First-principles data

CH adsorbed on Si/Ti-terminated Ti5Si3(0001) by rev-vdW-DF2 (remark: the program warned about an electronic state) -> d(C_ads–Ti_surf), shortest 2.04 Å, d(C_ads–Si_surf), shortest 2.08 Å, carbon–hydrogen bond length in the adsorbate 1.11 Å
CN/TiN(100) with mixed N/Ti termination by rev-vdW-DF2 -> d(C_ads–Ti_surf), shortest 2.30 Å, d(N_ads–Ti_surf), shortest 2.35 Å, carbon–nitrogen bond length in the adsorbate 1.18 Å
Si-terminated TiSi(210) slab with CCHC adsorbed (bulk axes b < c < a) by rev-vdW-DF2 -> d(C_ads–Ti_surf), shortest 2.01 Å, d(C_ads–Si_surf), shortest 2.00 Å, carbon–carbon bond length in the adsorbate 1.42 Å, carbon–hydrogen bond length in the adsorbate 1.10 Å
C2H4 adsorbed on the clean anatase TiO2(101) surface, molecularly adsorbed at 0.86 per nm² by r²SCAN+rVV10 -> length of the shortest adsorbate-to-surface C-Ti bond 2.87 Å, largest Δr(C–C) upon adsorption 0.008 Å, maximum change in C–H bond length upon adsorption 0.001 Å